| crystal | space group | theory | Bader volume averaged over Bi sites [Å^3] | Bader volume averaged over Pt sites [Å^3] | Bader volume averaged over Al sites [Å^3] | Bader volume averaged over O sites [Å^3] |
|---|---|---|---|---|---|---|
| BiPtAlO6 | P-31c | r2SCAN | 13.5 | 11.9 | 3.1 | 11.9 |